{"compound": "interstitially incorporated Sn in amorphous Ti38B25N37", "system": "initially placed in the largest voids and relaxed, averaged over sites", "method": "DFT-r2SCAN", "remark": "a learned potential made the glass", "Sn Bader charge in the transition state for the lowest-barrier migration hop [e]": 0.15, "V_Bader(Sn) at the lowest-barrier saddle point [Å3]": 22.3, "on-site magnetic moment of tin at the saddle point of the lowest-activation-energy hop [μ_B]": 0, "shortest interatomic distance to Sn at the saddle point of the minimum-barrier jump [Å]": 2.27}
{"compound": "interstitially incorporated Sn in amorphous NbN", "system": "initially placed in the largest voids and relaxed, averaged over sites", "method": "DFT-r2SCAN", "remark": "a learned potential made the glass", "Bader charge of Sn at its equilibrium site [e]": 0.22, "V_B(Sn), relaxed site [Å3]": 20.6, "on-site magnetic moment of tin in its relaxed configuration [μ_B]": 0, "separation of the tin atom from its closest neighbor in the relaxed state [Å]": 2.27}
{"compound": "Sn at an Ru site in a-Ru46W28N26", "system": "average over sites", "method": "DFT-r2SCAN", "remark": "a learned potential made the glass", "net Bader charge of Sn [e]": 0.56, "V_Bader(Sn) [Å3]": 15.9, "μ(Sn) [μ_B]": 0, "first-neighbour distance of the Sn atom [Å]": 2.43}
{"compound": "Ir(111)-(2×2)-O (θ = 1/4, fcc sites)", "system": "Sn atom (bonded to 4 Cl, and to Ir of the surface) of intact adsorbed SnCl4, adsorbed at an areal density of 0.98/nm²", "method": "r²SCAN on r²SCAN+rVV10 geometries", "remark": "at best metastable, as a reacted form is lower", "ground-state QTAIM charge of Sn [e]": 1.72, "final-state Bader charge of Sn, including the core-hole charge [e]": 1.73, "number of electrons gained by the adsorbate on core-hole formation from Bader analysis, which overestimates the charge transfer": 0.90}
{"compound": "wurtzite gallium mononitride", "space_group": "P63mc", "system": "Sn_Ga-Li_Ga complex, charge -1, atom: Sn with 4 N at 1.99 to 2.09 Å, part of the defect", "method": "DFT-r2SCAN", "Sn Bader charge q (ground state) [e]": 1.99}
{"compound": "extra tin atom in porous organosilicate glass (SiCOH) with a 2:3 methyl-to-Si ratio", "system": "total charge 0, sample mean over the set of cells", "method": "DFT-r2SCAN", "remark": "the glass is a bond-switching model", "Sn Bader charge, transition-state configuration of migration [e]": 0.38, "total magnetization at the diffusion saddle point [μ_B]": 0.0, "nearest-neighbor distance of Sn at the transition state of migration [Å]": 1.84, "strain energy of the glass at the transition state of migration [eV]": 1.78}
{"compound": "NbC", "space_group": "Fm-3m", "system": "Sn migration by the vacancy mechanism, on C's site, paired with a vacancy of C", "method": "DFT-r2SCAN", "Q_Bader(Sn), lowest-energy state [e]": -0.52, "Sn magnetic moment in the lowest-energy configuration [μ_B]": 0, "ground-state relaxation volume [Å3]": 18.8, "closest Sn-Nb contact in the lowest-energy structure [Å]": 2.52, "closest Sn-C contact in the lowest-energy structure [Å]": 3.16}
{"compound": "TiB2", "space_group": "P6/mmm", "system": "added Sn atom, having taken the site of one B, which it pushed off", "method": "DFT-r2SCAN", "Sn Bader charge [e]": -0.38, "Sn magnetic moment [μ_B]": 0, "defect relaxation volume [Å3]": 28.9, "closest Sn-B contact [Å]": 2.05, "closest Sn-Ti contact [Å]": 2.52}
{"compound": "tantalum(IV) carbide", "space_group": "Fm-3m", "system": "interstitial Sn (Sn_i) diffusion", "method": "DFT-r2SCAN", "net Bader charge of the Sn atom in the transition state [e]": 1.05, "magnetic moment of Sn at the transition state [μ_B]": 0, "relaxation volume ΔV_rel at the transition state [Å3]": 32.0, "nearest tin-carbon distance at the transition state [Å]": 1.97, "nearest tin-tantalum distance at the transition state [Å]": 2.33}
{"compound": "molybdenum monocarbide", "space_group": "P-6m2", "system": "Sn_C center", "method": "DFT-r2SCAN", "Sn Bader charge [e]": 0.11, "Sn magnetic moment [μ_B]": 0, "defect relaxation volume [Å3]": 18.7, "closest Sn-Mo contact [Å]": 2.42, "closest Sn-C contact [Å]": 2.84}
{"compound": "interstitial Sn solute atom in hydrogenated amorphous silicon carbonitride SiCN:H (21% H)", "system": "charge state +4, averaged over the lowest-energy site in each cell", "method": "DFT-r2SCAN", "remark": "the glass is a bond-switching model; charge or spin leaves the guest in some cells; the guest binds to a flaw of the glass in some cells", "net Bader charge of Sn [e]": 1.19, "total magnetization [μ_B]": 0.0}